DFT results

Compound & Space group & System & Theory & Result \\
\hline
Ba2SrCa & P4mm & (110) surface, 13.5 Å film & WC & theoretical band gap 0.00 eV \\
NiCo$_{3}$Si$_{8}$ & P4/mmm & Al replacing Co (Al$_{\mathrm{Co}}$) (site 1 of 2), 1 out of 12 & MS-B86bl & density of electronic states g(E) within roughly 0.4 eV on either side of the Fermi level 0.216 states/eV per atom \\